First-principles data

RPBE predicts that Mg₂AlIn₃S₈ in R-3m, rhombohedral has an energy of mixing from MgIn2S4 and MgAl2S4 in the Fd-3m structure of 14.99 meV/atom.
GGA-PBEsol gives the (11-20) Li₄Ag₂InBi surface in R3m, rhombohedral (4.6 Å thick layer) a density of states within about 0.2 eV of the Fermi level of 0.321 states/eV per atom.
PET-OMat-S (machine-learned potential) predicts that TiRuTe in F-43m, cubic has a volume of 19.2 Å³/atom.
GGA-PBEsol predicts that the (110) rock salt SnSe surface in Fm-3m, cubic (6.3 Å thick layer) has a surface energy of 0.56 J/m2.